Simulation summary

1. an isolated pair of neutral La and Re atoms, lowest electronic state found, relative to the separate atoms: scalar-relativistic CCSD(T) (remark: not checked against measurements; lacks spin-orbit coupling, which matters here) V(r = 1.8 Å) 2.830 eV, V(r = 2 Å) -1.431 eV